DFT results

We ran DFT-HSE06 on Pt2GeSi [#8] and found that its DOS within ~0.2 eV of EF is 0.267 states/eV per atom.